Computed values

Task: estimate the r2SCAN result for an In atom (with a share of the trapped electrons; neighbours O at 2.12, 2.20, 2.30 and 2.44 Å; nearest metal Zn at 2.60 Å; 1.69 Å from the defect) at an O vacancy (charge 0; the missing O was bonded to 1 In, 1 Ga and 1 Zn; nearest metals Zn at 1.7 Å, In at 1.7 Å, Ga at 2.8 Å, In at 3.1 Å and Ga at 3.3 Å) in underdense amorphous InGaZnO4 of density 5.24 g/cm³ (remark: such values missed their lab check, which had only other elements; a learned potential made the glass; the sign means little, as η is near 1).
Answer: quadrupole coupling constant C_Q of ¹¹⁵In 287 MHz and quadrupolar asymmetry parameter η_Q 0.89